Calculated properties

[HISS+SOC] triclinic MgCdSi2SbP3 (space group P1): calculated band gap = 1.86 eV
[HSE06] tetragonal CaHgC4N4S4 (space group I-4): calculated band gap = 3.42 eV